formula, system, method, remark, "ΔE_seg from the slab center, negative if favorable [eV per Sc]"
a free-standing (001) film of 6 cation layers cut from polar orthorhombic (Pca21) Hf0.5Zr0.5O2, "polar axis c, Hf and Zr in alternate planes, 1×2 cell, with 2 × (OH⁻ added on the positive face and H⁺ added on the negative face), doped with 2 Sc for Hf and 1 O vacancy per 53 Å² cell, dopants in the outermost cation layer at the polarization's positive face", LDA on r²SCAN+rVV10 geometries, the same calculation in r2SCAN+rVV10 missed its lab check; includes a lasting rearrangement of the host; includes a rearrangement of a face with the dopants in the middle, -0.100